Computed values

r2SCAN, from the optical spectrum predicts that NaPt3B (space group P6/mmm) has a conduction-electron plasma energy of 5.44 eV. anisotropic Eliashberg theory in r2SCAN gives SnAu₂Li (space group Pmmn) an anisotropic Migdal–Eliashberg critical temperature Tc calculated with r²SCAN of 0.7 K. r2SCAN, averaged at 300 K predicts that SrB₄O₇ (strontium tetraborate) (space group Pmn2₁) has a direction-averaged hole mass of 5.16 m₀. derived from G0W0@r2SCAN (with r2SCAN's spin-orbit coupling added) gives SbSI (antimony sulfide iodide) (space group P3m1) a calculated absolute deviation of the G0W0 bandgap with spin-orbit coupling from 1.7 eV of 0.08 eV. r2SCAN gives InPb₂AgS₄ (space group C2/m) a density of 6.78 g/cm^3, an energy relative to competing phases of 49 meV atom⁻¹ and a crystal binding energy relative to isolated atoms of 3.41 eV/atom. HSE06 gives MoTe₄I (space group P1̄) a calculated band gap of 0.93 eV. r2SCAN gives MgKAs (space group F4̄3m) a density of 2.96 g/cm^3, an energy relative to competing phases of 498 meV atom⁻¹ and a crystal binding energy relative to isolated atoms of 2.16 eV/atom. r2SCAN+rVV10 predicts that Os₄LaCaB₄ (space group P4/mmm) has a principal EFG component Vzz at La of -27.13 10²¹ V/m², an EFG asymmetry parameter η at La of 0.00, a position of the highest-frequency ¹³⁹La NQR line of 28.96 MHz and a quadrupole coupling constant CQ of ¹³⁹La of 135.14 MHz.